{"formula": "rhombohedral AlBiO₃", "xc": "DFT (r2SCAN)", "calculated density [g/cm^3]": 8.47, "decomposition energy (negative if stable) [meV per atom]": 53, "cohesion energy [eV per atom]": 5.14, "lab value": "density 8.201 g/cm³ (perovskite, from unit-cell volume)"}
{"formula": "NbTaAg₂O₆", "sg": "R3, rhombohedral", "xc": "DFT (r2SCAN)", "calculated density [g/cm^3]": 7.98, "decomposition energy (negative if stable) [meV per atom]": 10, "cohesion energy [eV per atom]": 5.87}
{"formula": "ZnBeSc₂", "sg": "Fm3̄m, cubic", "xc": "DFT (r2SCAN)", "calculated density [g/cm^3]": 3.94, "cohesion energy [eV per atom]": 3.55, "electronic density of states at the Fermi level N(EF) [per eV per atom]": 0.709}
{"formula": "BaS (barium sulfide)", "sg": "P6₃/mmc, hexagonal", "xc": "DFT (r2SCAN)", "calculated density [g/cm^3]": 4.27, "cohesion energy [eV per atom]": 4.89, "lab value": "BaS (Fm-3m): density 4.25 g/cm³; BaS (rock salt, Fm-3m): cohesive energy 214.6 kcal/mol"}